* anatase TiO2 (I41/amd), Co on Ti's site, net spin 2 μB at charge +1 and 1 μB at charge 0: r²SCAN (remark: the same atoms are lower as another defect; the host itself traps this carrier about as well; this method missed its lab check) (+/0) donor level above the valence band 0.46 eV, (+/0) donor level below the conduction band 2.06 eV
* hydroxyl-terminated α-Al<sub>2</sub>O<sub>3</sub>(0001) (15.3 μ-OH/nm²), band of the bend of CH bonded to two C and Ru (mixed with the bend of OH bonded to two Al; the 5th highest in wavenumber of 5 such; 5 modes per cell) at the reacting site after the step O-H* + Ru(EtCp)2 → O-Ru(EtCp)* + EtCpH, cell area 1.4 nm²: rev-vdW-DF2 (remark: such values missed their lab check in r2SCAN+rVV10; the product may have lower forms) harmonic band position averaged over modes with intensities as weights 792 cm-1
* one additional Mo atom in an sp²-bonded amorphous BN network, charge state q = +2, electron chemical potential at midgap, average over the cells' most stable sites: PBEsol on r2SCAN geometries (remark: not checked against measurements; the glass is a bond-switching model; the glass settled further in some cells; this method may prefer other sites) solution energy relative to bulk Mo 3.15 eV, solution energy (atomic Mo reference) -3.97 eV
* wurtzite AlN (P63mc), B on Al's site next to a vacancy of Al, charge -1, spin 1, about C1 symmetry, nucleus: Al with 4 N at 1.87 to 1.95 Å, 1.95 Å from the atom with the most spin: r2SCAN on HSE06 geometries (remark: the isotropic part lacks core polarization) a<sub>iso</sub>(²⁷Al) -12.8 MHz, b(²⁷Al) = (A<sub>∥</sub> − A<sub>iso</sub>)/2 0.35 MHz
* CoCp2 adsorbed on bare wurtzite ZnO(10-10), 0.75 intact molecules per nm²: rev-vdW-DF2//r2SCAN+rVV10 (remark: not checked against measurements; the gap nearly closes, so it's sensitive to the cell and method) adsorption energy (negative if bound) -1.10 eV
* ScAl (Pm-3m), Ag migration by the vacancy mechanism, on Al's site, paired with a vacancy of Al: PBEsol on r2SCAN geometries (remark: the same calculation in r2SCAN missed its lab check; the whole cell distorts, so it may depend on the cell's size; an upper bound) Q at fixed vacancy concentration 2.56 eV
* SiH<sub>3</sub>Cl* → SiH<sub>3</sub>* + Cl* on Br-precovered, Si-terminated TaSi<sub>2</sub>(10-12) (7.9 Br/nm²), surface cell area 1.53 nm²: optB88-vdW//rev-vdW-DF2 (remark: the same calculation in rev-vdW-DF2 missed its lab check on clean surfaces' barriers; the layer has a lower arrangement that the search missed; the surface itself rearranges; the layer rearranges into a higher form than its reference, and a lower one may exist; may include a further rebuilding of the surface) transition-state level on the energy profile, with the gas-phase reactant as zero 1.76 eV
* Si<sub>0.5</sub>Ge<sub>0.5</sub>(100) with OH on each dimer's Si and H on its Ge, alternating sides along the row, recoil ejection of Si(OH) from the surface, kick along the outward normal to the group Si(OH) as a whole, which has 2 Si-Ge and 1 Si-Si bonds to the surface and whose Si lies 2.13 Å below the highest atom, 1.22 nm² cell at 0 K, one trajectory after a recoil of 8.098 eV: r2SCAN molecular dynamics ΔE<sub>pot</sub> at 8.8 fs 0.94 eV, ΔE<sub>pot</sub> at 19.3 fs 2.90 eV, ΔE<sub>pot</sub> at 31.3 fs 4.53 eV, ΔE<sub>pot</sub> at 46.3 fs 5.12 eV, ΔE<sub>pot</sub> at 62.8 fs 5.41 eV, ΔE<sub>pot</sub> at 80.8 fs 5.75 eV